Computed values

RPA@r²SCAN predicts that tetragonal dicalcium manganate [I4/mmm] (remark: not the ground state) has a ΔH_f of -2.7 eV/atom.

hybrid DFT (HSE06) predicts that hexagonal Ga2 V1 [P6₂22] has a ΔH_f of 0.0 eV/atom.